Q: What does HSE06 (partly with r2SCAN force constants) + T-matrix give for a fluorine dopant on a carbon site (F_C) in 4H-SiC (4H polytype, hexagonal C site, charge state -1, F relaxed off-center) (remark: not checked against measurements; the defect's scattering is probably a little low; a weak resonance can come from the cell's size; from a small supercell, whose images affect the defect strongly)?
A: The phonon frequency at the scattering resonance is 4.7 THz.